Simulation summary

| formula | space group | system | theory | remark | result | expt. |
|---|---|---|---|---|---|---|
| clean GaN(0001)-2×2 with Ga adatoms | - | band of the Ga-O stretch of OH bonded to Ga (one mode per cell) at the reacting site after the step H2O(g) → OH* + H* (at an adatom and the nearest rest atom (bare Ga and bare Ga)), 1.0 nm² cell | rev-vdW-DF2 | not checked against measurements; the product may have lower forms | infrared band strength per cell for out-of-plane polarisation 8.1 km/mol | - |
| silanol-terminated SiO2 (α-cristobalite, (101) face) with 4.9 single ≡Si–OH sites per nm² | - | Mo atom (in ClH3MoO3; bonded to 3 O and Cl, and to 2 O of the surface) of the adsorbed product of the step O-MoCl2(OH)2* + H2O → O-MoCl(OH)3* + HCl (earlier: MoCl5 binds at O-H and loses Cl as HCl, then H2O replaces the grafted group's Cl with OH, releasing HCl (twice)), θ = 0.61 nm⁻² | r2SCAN ΔSCF on r2SCAN+rVV10 geometries | its lab check passed, but had no case like this; its calibration, in a metal, may not carry over; the product may have lower forms; about the mean of a spin-split line; functionals disagree widely; less sure for a transition metal in a compound | binding energy Eb of the molybdenum 3d5/2 level with respect to the vacuum level of the surface without adsorbates (calibrated to one measured line) 238.02 eV | - |
| orthorhombic HfO2 (hafnium oxide) | Pca21 | H in an interstitial position, charge 0, spin 1/2, about C1 symmetry, nucleus: O with 4 Hf at 2.11 to 2.27 Å, 2.62 Å from the atom with the most spin | r2SCAN on HSE06 geometries | this charge is never the stable one; the electron may be partly the host's own; in a test radical the isotropic part was over 25% off the all-electron value | isotropic hyperfine parameter a for ¹⁷O -27.7 MHz; anisotropic ¹⁷O hyperfine coupling constant b (A∥ = a + 2b) -8.73 MHz | - |
| TaN | P-6m2 | - | PBEsol on rescaled r2SCAN geometries | not checked against measurements | bulk ballistic conductance per unit area along [1-210] at room temperature 0.0464 ×10¹⁵ S/m² | - |
| amorphous WO3 with 4.1 OH per nm² (a model of tungsten's native oxide) | - | full inhibitor layer of acetic acid (bound by AcOH + OH* → C2H3O2* + H2O), 1.46 nm² cell, 3.4 molecules per nm² | r2SCAN+rVV10 | this method missed its lab check on layers' densities and losses; another form might fill its gaps; one patch of a glass that a learned potential made | average reaction energy per molecule 0.07 eV; reaction energy for reinstating the most weakly bound molecule in the layer 0.26 eV | - |
| free-standing Hf0.5Zr0.5O2 slab (parent phase: polar orthorhombic Pca21, orientation: (111), cation layers: 5) | - | polar direction c, Hf/Zr/Hf/Zr plane sequence, per 45 Å² cell the positive face gains 1 F⁻ and the negative face an equal number of H⁺ | r2SCAN+rVV10 | not checked against measurements | surface stress component parallel to the 7.14 Å lattice vector (positive = tensile) 4.72 N/m; surface stress τ transverse to the 7.14 Å unit-cell edge (τ > 0 tensile) 3.07 N/m; absolute value of the shear surface stress τxy with x parallel to the 7.14 Å lattice vector 0.11 N/m | - |
| gas-phase reaction [CH3][N]1[SiH]2[N]([CH3])[C]12[CH3] → [CH3][N]1[SiH]2[N][C]12[CH3] + CH3 | - | - | a collision-limit estimate on CCSD(T)//PBE0-D3(BJ) with Lindemann falloff | not checked against measurements | log k upper limit (base 10, k in s⁻¹) at 300 °C and 100 Pa N2 -6.5 | - |
| the reaction Al(N(CH3)2)2I* → Al(N(CH3)2)I* + N(CH3)2* on Al-terminated Al3Ta(110) | - | - | rev-vdW-DF2 | - | dTS(Al-N), breaking bond 2.91 Å; ν_imag of the transition state (magnitude, slab frozen) 174 cm-1; net charge on the adsorbate at the saddle point (Bader partitioning) -1.19 e; change in forward activation energy on including zero-point energy -0.05 eV | - |
| a Si dangling bond (backed by two Si and one O) near the interface of SiO2 on Si(001) | - | 1.2 Å into the Si from interface 1, total charge 0, reaction: Si• + HCl → Si-Cl + H | RPBE | one path at one site in one model; the released atom ends up bonded, not free; an end point may not be fully relaxed; not checked against measurements | energy of the separated products relative to the separated reactants 0.79 eV | - |
| initially bare Mo(100), after adsorbing 30.3 F per nm² | - | removal of one surface atom as MoF4(g), 0.79 nm² cell | r2SCAN+rVV10 | not checked against measurements; a rebuilt layer, which a real surface needn't reach; an upper bound; its electronic state is in doubt; r2SCAN+rVV10's magnetism here may be an artefact | removal energy at the easiest site found, with any ligands taken from the surface 2.74 eV | - |
| Mo3Si | Pm-3n | H migration by the interstitial mechanism, no tunneling | r2SCAN+rVV10 + harmonic transition-state theory on rescaled r2SCAN geometries and vibrations | not checked against measurements | log10 of the diffusion coefficient in m²/s at 100 °C -10.2; log10 of the diffusion coefficient in m²/s at 400 °C -8.6; log10 of the diffusion coefficient in m²/s at 800 °C -7.9; effective activation energy of diffusivity, −kB d(ln D)/d(1/T), at 400 °C 0.26 eV; log₁₀[D₀/(m² s⁻¹)] at 400 °C -6.7 | - |
| (Al, Ga)-codoped Hf0.5Zr0.5O2 in the antipolar Pbca structure (3.12% and 3.12% cation substitution, respectively, with compensating vacancies at 1.56% of O sites) | - | cell and ions relaxed to zero stress, single Hf15Zr15AlGaO63 SQS cell | HSE06 on r2SCAN+rVV10 geometries | not checked against measurements | energy relative to the polar orthorhombic Pca2_1 phase 3.8 meV per formula unit | - |
| Ruddlesden-Popper Sr4Ti3O10 | - | (001) film at -1% biaxial strain, space group Cmce | HSE06 on r2SCAN+rVV10 geometries | not checked against measurements | theoretical E_gap 3.5 eV | - |
| Y,Nb-codoped polar orthorhombic HfO2 (Pca2₁) with 12.5% Y and 12.5% Nb on the cation sites | - | fully relaxed, one Hf24Y4Nb4O64 special quasirandom structure (SQS), single-domain, x_1 along the long axis and x_3 along P, with P referenced to fluorite | LDA | not checked against measurements | elastic modulus C11 392 GPa; elastic modulus C22 395 GPa; elastic modulus C33 372 GPa; elastic modulus C23 134 GPa; elastic modulus C13 124 GPa; elastic modulus C12 160 GPa | - |
| cubic Ir (iridium) | Fm-3m | (775)-oriented surface, unreconstructed (111) vicinal | PBEsol | not checked against measurements | work function 5.4 eV | Ir (fcc, Fm-3m): work function 5.27 eV |
| amorphous indium zinc oxide (2:1 In:Zn) with one O replaced by N | - | at an O site originally bonded to Zn at 1.87 Å, In at 2.04 Å, Zn at 2.05 Å | r2SCAN | a learned potential made the glass; not checked against measurements, and a related check on crystals missed; a single hole may be bound too weakly; one site in one model; in a larger cell the conduction band may take its electrons | (+/0) level's depth below the conduction band minimum 0.27 eV; (0/-) level's depth below the conduction band minimum -0.17 eV; (+/0) level relative to the valence band maximum 0.51 eV; (0/-) level relative to the valence band maximum 0.95 eV | - |
| gaseous MoCl3(NEt2) | - | name: trichloro(diethylamido)molybdenum | ωB97M-V without VV10//ωB97X-D3(BJ) | - | permanent dipole moment 5.70 D | - |
| gaseous ReO2(NMe2)⁻ | - | anion of: (dimethylamido)dioxorhenium | ωB97M-V//ωB97X-D3(BJ) | - | 2S+1 (ground state) 2 | - |
| hydroxylated anatase TiO2(001), with 4.7 terminal OH per nm² | - | C atom (in C2H5S; bonded to 3 H and C) of the adsorbed product of the step OH* + EtSH → SEt* + H2O, coverage 0.78 per nm² | HSE06 ΔSCF on r2SCAN+rVV10 geometries | not checked against measurements; the real surface's full reconstruction is left out; the product may have lower forms | C 1s BE shift referenced to C with 3 H and one C as bonded neighbours in ethanethiol vapour -1.06 eV | - |
| the bcc Mo(110) / about 10 Å of melt-quenched Ta / bcc Mo(110) junction | - | mean of 2 small samples, listed from the bottom up, close-packed rows parallel | r2SCAN | this method missed its lab check; a learned potential made the glass; the film has at least partly crystallized; it has moments that may be an artifact | rigid W_sep at the weakest rigid cut 4.89 J/m^2; relaxed separation work at the cut weakest under rigid separation 4.61 J/m^2 | - |
| hafnon (hafnium silicate) | - | missing O atom, total spin moment of 0 μB in the 0 charge state and 1 μB in the -1 charge state | r2SCAN | one charge is never the lowest (negative U); from an extrapolated curve; such values missed their lab check | E(q = -1, Req of q = 0) − E(q = -1, Req of q = -1) 1.16 eV; electron–phonon coupling strength (Huang–Rhys factor) in charge state -1, from the geometry of charge state 0 53 | - |
| the Σ43 (335)[1-10] symmetric tilt grain boundary in rock-salt HfN | - | - | PBEsol + Landauer transport | the same calculation in r2SCAN missed its lab check on pure metals' clean boundaries | RA 2.29 fΩ m²; average reflection probability R 73.0 %; areal Landauer conductance 0.3183 ×10¹⁵ S/m² | - |
| amorphous 3:1:1 indium-gallium-zinc oxide | - | O atom (bonded to 3 In and 1 Zn; 3.04 Å from the defect) at an O vacancy (charge 0; the missing O was bonded to 2 In and 1 Zn; nearest metals In at 1.7 Å, Zn at 1.8 Å, In at 1.9 Å, In at 3.3 Å and Zn at 3.3 Å) | HSE06 on r2SCAN geometries | such values missed their lab check; a learned potential made the glass; it may ionize in a larger cell; includes a lasting rearrangement of the glass | C_Q (e²qQ/h) of ¹⁷O -2.12 MHz | - |
| BN(C(CH3)(NCH(CH3)2))(CH(CH3)2)/Cu(111) adsorption system | - | - | rev-vdW-DF2 | - | minimum bond length from adsorbed-species boron to surface copper 1.97 Å; minimum bond length from adsorbed-species nitrogen to surface copper 2.04 Å; d_B–N of the adsorbed species 1.44 Å; largest N-C bond length inside the adsorbate 1.50 Å; longest intra-adsorbate C-C bond length 1.53 Å | - |
| regular Al-O bond near the interface of amorphous Al2O3 on β-Ga2O3(-201) | - | 1.7 Å into the amorphous Al2O3 from interface 1, total charge 0, reaction: among the atoms of Al-O + H2, a step that breaks Al-O and forms Al-H | r2SCAN+rVV10 | one path at one site in one model; a more direct path may be much lower; an end point may not be fully relaxed; the path dips below its start; not checked against measurements | Ea (forward) 0.22 eV | - |
| amorphous InGaZnO4 with a low mass density of 4.75 g cm⁻³ | - | O atom (bonded to 2 Ga and 1 Zn at 1.83 to 1.99 Å) (the lower in coupling of 2 such), sample 4, generated by quenching, no defect introduced | LAK on r2SCAN geometries | such values missed their lab check; a learned potential made the glass; the sign means little, as η is near 1 | C_Q (e²qQ/h) of ¹⁷O 3.82 MHz | - |
| amorphous Al2O3 with 7.2 OH per nm² | - | reaction O-H* + Ru(cymene)(chd) → O-Ru(chd)(cymene·H)* (Ru(cymene)(chd) = (1,3-cyclohexadiene)(p-cymene)ruthenium), 1.11 nm² cell | rev-vdW-DF2//r2SCAN+rVV10 | r2SCAN+rVV10 missed its lab check on barriers; a lower path may exist; an approximate top, which may be no true saddle; crowded by its periodic images; one patch of a glass that a learned potential made; the slab has a lower form | energy of the transition state with respect to the separated reactants 0.91 eV | - |
| overlayer of Al2O3 on (001)-oriented In0.5Ga0.5As terminated by cations | - | In atom (bonded to 3 As at 2.57 to 2.58 Å; 3.1 Å from the defect's centre; 3.7 Å into the In0.5Ga0.5As from the interface) at an As vacancy (charge +1; 1.9 Å into the In0.5Ga0.5As from the interface) in a stack | r2SCAN ΔSCF on HSE06 geometries | atoms' shifts narrowly missed their lab check; one small model of the interface; the alloy is an ordered stand-in; not converged with the cell's size | In 3d CLS vs. the mean BE in the defect-free In0.5Ga0.5As interior 0.59 eV | - |
| amorphous 2:1:2 indium-gallium-zinc oxide | - | In atom (neighbours O at 2.11, 2.18, 2.18, 2.39, 2.40 and 2.44 Å; nearest metal Zn at 3.06 Å; 2.57 Å from the defect) at an O vacancy (charge +2; the missing O was bonded to 2 In, 1 Ga and 1 Zn; nearest metals Ga at 2.1 Å, Zn at 2.4 Å, In at 2.4 Å, In at 2.6 Å and Ga at 3.2 Å) | HSE06 ΔSCF on r2SCAN geometries | not checked against measurements; a learned potential made the glass; without the cell's charged background, about 0.2 eV higher per unit of positive charge | EB(In 3d) − ⟨EB(In 3d, defect-free film)⟩ 0.84 eV | - |
| N_O in amorphous In-Ga-Zn-O (In:Ga:Zn = 4:2:3) | - | site-averaged, Fermi level at the conduction band minimum (n-type limit), ½N2 and ½O2 references | HISS | a learned potential made the glass; not checked against measurements, and a related check on crystals missed | energy of formation for charge state +1 6.14 eV; energy of formation for charge state -1 3.87 eV | - |
| a-InGaO (In:Ga = 3:1) | - | O atom (neighbours Ga at 1.84 Å (which has 4 O), In at 2.11 Å (5 O), In at 2.21 Å (6 O); 2.57 Å from the defect) at an O vacancy (charge 0; the missing O was bonded to 2 In and 2 Ga; nearest metals Ga at 1.8 Å, In at 1.9 Å, Ga at 2.2 Å, In at 2.7 Å and Ga at 3.3 Å), broadening width 1 eV, energies corrected to reproduce the experimental peak in ZnO | LAK with a full core hole on r2SCAN geometries | such values missed their lab check; a learned potential made the glass; it may ionize in a larger cell | oxygen K-edge XAS onset (0.25 Mb cross-section threshold) 531.64 eV; O K-edge XAS intensity-weighted average energy (IWAE, 528–548 eV) 538.46 eV; E_peak (O K-edge XAS, peak 1 of 3) 533.1 eV; energy of the 2nd of 3 peaks in the O K-edge XANES 537.7 eV; energy of the 3rd of 3 peaks in the O K-edge XAS spectrum 542.4 eV | - |
| gas-phase reaction Zn(OtBu)2 + HF → ZnF(OtBu) + tBuOH | - | - | transition-state theory on r2SCAN-D4//PBE0-D3(BJ) | not checked against measurements; the saddle lies below the separated products; the reactants first form a complex; the barrier from the reactants' complex may be much higher; at the collision or kT/h limit | lg(k′/s⁻¹) at 300 °C and 100 Pa coreactant partial pressure, pseudo-first-order 6.9; lg(k′/s⁻¹) at 400 °C and 100 Pa coreactant partial pressure, pseudo-first-order 6.9 | - |